Computed values

transition-state theory on r2SCAN+rVV10 run on bare (0001) face of ruthenium, tetrakis(ethylmethylamido)hafnium adsorbed on a full inhibitor layer of butylphosphonic acid (bound by BuPO3H2 → PC4H10O3* + ½ H2; 5.7 per nm²), cell footprint 1.57 nm² (remark: not checked against measurements; the reference layer relaxed to a lower form; with estimated vibrations) finished: lg(k_des/s⁻¹), molecular desorption, T = 150 °C = 12.4
harmonic transition-state theory on RPBE//rev-vdW-DF2 run on CH3CH(CH2)NC(CH3)NCH(CH3)CH3(ads) → CH3CH(CH)NC(CH3)NCH(CH3)CH3(ads) + H(ads) on CoAl(110) with mixed Al/Co termination (remark: the program warned about an electronic state) finished: base-10 logarithm of the forward reaction rate constant in s⁻¹ at 200 °C = 9.7, base-10 logarithm of the forward reaction rate constant in s⁻¹ at 300 °C = 10.4, base-10 logarithm of the forward reaction rate constant in s⁻¹ at 400 °C = 10.8, log10 of the backward rate constant in site⁻¹ s⁻¹ at 300 °C and unit coverages = 7.8
RPBE//r2SCAN+rVV10 run on hydroxylated wurtzite ZnO(0001), with 5.6 bridging OH per nm², reaction O-H* + SiH2Cl2 → O-SiH2Cl* + HCl (first ligand exchange), 1.08 nm² cell (remark: not checked against measurements; other bonds change too; the polar slab has an unscreened field) finished: overall reaction energy, from separated reactants to separated products = -0.01 eV
r2SCAN+rVV10 on rev-vdW-DF2 geometries run on clean (001) surface of monoclinic WO3, ordered monolayer of the thiol C4H10S (R-SH → RS* + H*, R = butyl, H* on a surface anion), 3.69 molecules/nm², 2 per cell (remark: this kind of calculation missed its lab check; such changes were mostly too negative; protons moved, so the layer isn't quite the equation's product) finished: ΔWF upon coating (vacuum-level offset, band bending not included) = -1.95 eV
hybrid DFT (HSE06) run on Bi2Hf in Pnnm, relaxed using the r2SCAN functional, c the shortest axis and b the longest (remark: without dispersion, so weakly bound layers or chains may lie too far apart) finished: ballistic conductance per unit area across the (111) plane = 0.104 ×10¹⁵ S/m²
ωB97M-V//ωB97X-D3(BJ) run on gas-phase ligand exchange NiCp2 + AlCl3 → NiCpCl + AlCpCl2 finished: Eckart tunnelling factor κ at 100 °C for the highest TS = 1, Eckart tunnelling factor κ at 200 °C for the highest TS = 1, Eckart tunnelling factor κ at 300 °C for the highest TS = 1, Eckart tunnelling factor κ at 400 °C for the highest TS = 1
ωB97X-D3(BJ) run on protonolysis reaction Ga(C2H5)3(g) + HI(g) → Ga(C2H5)2I(g) + C2H6(g) finished: R_Ga–C (reacting bond in reactant 1) = 1.98 Å, Mayer bond index for the Ga-C bond that reacts in the first reactant = 1.01, Hirshfeld charge of Ga in the first reactant = 0.50 e, r(H-I) for the reacting bond of reactant 2 = 1.61 Å, H–I Mayer bond order in the second reactant (reacting bond) = 0.99
r2SCAN+rVV10 run on wurtzite Al0.75Sc0.25N alloyed with Y at 8.33% of the cation sites, (0001) thin film, in-plane biaxial strain 0%, one Al32Sc12Y4N48 quasirandom supercell, homogeneous ferroelectric switching along the path through the planar h-BN-like configuration finished: transition-state cell volume normalised by the number of cation sites = 21.32 Å^3, c/a ratio at the saddle point = 1.391, computed VBM–CBM gap (at the transition state) = 1.83 eV